Hg5SSe2Te2 (R3m), (11-20) surface, 4.4 Å film
functional: DFT-PBEsol
calculated smallest direct gap: 1.192 eV

LaRu2P2 (I4/mmm), (101) surface, 7.5 Å film
functional: DFT-PBEsol
mean distance to the nearest neighbour: 2.455 Å
distance between the film's outermost nuclei: 6.409 Å
shortest distance between two atoms: 2.258 Å